formula & system & method & remark & result \\
\hline
Mo(NH3)Cl3* → Mo(NH3)Cl2* + Cl* on the Mo/N-terminated β-Mo2N(001) surface & - & rev-vdW-DF2 & - & dTS(Mo-Cl), breaking bond 3.42 angstrom; abs(ν_imag) at the TS, rigid slab 40 cm⁻¹; total net Bader charge of the adsorbed species in the TS geometry -0.90 e; ZPE correction to the forward barrier -0.01 eV \\
the reaction MoO2Cl2* + SiH3* → MoO2Cl* + SiH3Cl* on Si-terminated Mo3Si(110) & - & rev-vdW-DF2 & - & dTS(Mo-Cl), breaking bond 3.34 angstrom; d(Cl–Si) at the transition state for the incipient bond 2.39 angstrom; abs(ν_imag) at the TS, rigid slab 95 cm⁻¹; total net Bader charge of the adsorbed species in the TS geometry -2.81 e; ZPE correction to the forward barrier 0.02 eV \\
MoCl5* + SiCl3* → MoCl4* + SiCl4* step on the (112) surface of tetragonal MoSi2 with Si termination & - & rev-vdW-DF2 & a lower path, on which other bonds change too, may exist; further bonds break past the saddle & dTS(Mo-Cl), breaking bond 2.58 angstrom; d(Cl–Si) at the transition state for the incipient bond 2.52 angstrom; abs(ν_imag) at the TS, rigid slab 100 cm⁻¹; total net Bader charge of the adsorbed species in the TS geometry -2.38 e; ZPE correction to the forward barrier -0.02 eV \\
MoO2Cl2* dissociation to MoO2Cl* + Cl* on CH3/Mo(110) with 3.6 CH3 species/nm² & 1.12 nm² surface supercell & rev-vdW-DF2 & - & dTS(Mo-Cl), breaking bond 3.53 angstrom; abs(ν_imag) at the TS, rigid slab 60 cm⁻¹; total net Bader charge of the adsorbed species in the TS geometry -2.45 e; ZPE correction to the forward barrier -0.01 eV \\